Computed values

## GaSiO3 (P-31m)
r2SCAN, of the electrons alone, at long wavelengths results
n_max − n_min: 0.068
n: 1.817